First-principles data

According to HSE06 on r2SCAN geometries, an O atom (bonded to 1 In, 1 Ga and 1 Zn; 2.77 Å from the defect) at an O vacancy holding one H (charge +1; as H on metal; the missing O was bonded to 2 In and 1 Zn; nearest metals Zn at 1.8 Å, In at 2.1 Å, In at 2.1 Å, Ga at 3.3 Å and Zn at 3.5 Å) in a-InGaZnO4 cooled at a rate of 3 × 10¹² K/s (remark: such values missed their lab check; a learned potential made the glass) has an electric quadrupole coupling constant C_Q of the O-17 nucleus of 4.59 MHz.